Calculated properties

## hydroxylated rutile SnO2(110), with 4.7 terminal OH and 4.7 bridging OH per nm², Sn atom (in C4H12N2Sn; bonded to 2 N, and to 2 O of the surface) of the adsorbed product of the step O-H* + O-Sn(NMe2)3* → (O)2Sn(NMe2)2* + HNMe2 (earlier: Sn(NMe2)4 binds at O-H and loses NMe2 as HNMe2), coverage 0.78 per nm²
r²SCAN ΔSCF on r²SCAN+rVV10 geometries results
remark: its lab check passed, but had no case like this; the product may have lower forms
ΔE_B(Sn 3d5/2) relative to the substrate line: 0.16 eV
initial-state contribution to the Sn 3d5/2 core-level shift relative to the substrate peak: 0.09 eV
final-state term of ΔE_B(Sn 3d5/2) relative to the substrate peak: 0.07 eV

## bare NiSi(010), in the setting Pnma, whose b is the shortest axis, Sn atom (bonded to 4 N, and to Si and Ni of the surface) of intact adsorbed Sn(NMe2)4, coverage 0.44 per nm²
r²SCAN ΔSCF on r²SCAN+rVV10 geometries results
remark: not checked against measurements; the thin slab distorts; the surface is metastable, as it has a lower form; at best metastable, as a reacted form is lower
core-level Sn 3d5/2 binding-energy shift (relative to Sn bonded to 4 N in gaseous Sn(NMe2)4, after adding the adsorbate-free surface's work function): -1.59 eV
initial-state part of the Sn 3d5/2 shift (relative to Sn bonded to 4 N in gaseous Sn(NMe2)4, after adding the adsorbate-free surface's work function): 0.70 eV
final-state (screening) part of the Sn 3d5/2 shift (relative to Sn bonded to 4 N in gaseous Sn(NMe2)4, after adding the adsorbate-free surface's work function): -2.29 eV

## clean wurtzite ZnO(10-10), Sn atom (in C6H18N3Sn; bonded to 3 N, and to 2 O of the surface) of the adsorbed product of the step Sn(NMe2)4 → Sn(NMe2)3* + NMe2*, 0.75 nm⁻² coverage
r²SCAN ΔSCF on r²SCAN+rVV10 geometries results
remark: not checked against measurements; the product may have lower forms
Sn 3d5/2 core-level shift vs. Sn bonded to 4 N in gas-phase tetrakis(dimethylamido)tin: 0.63 eV
initial-state part of the Sn 3d5/2 shift (relative to Sn bonded to 4 N in gaseous Sn(NMe2)4): 1.79 eV
final-state (screening) part of the Sn 3d5/2 shift (relative to Sn bonded to 4 N in gaseous Sn(NMe2)4): -1.16 eV